First-principles data

CH$_3$C(C)CHC(ads) → CH$_2$C(C)CHC(ads) + H(ads) on the Ru(0001) surface by r2SCAN+rVV10//rev-vdW-DF2 (remark: the same calculation in rev-vdW-DF2 missed its lab check) -> barrier height from the adsorbed reactant to the transition state 0.72 eV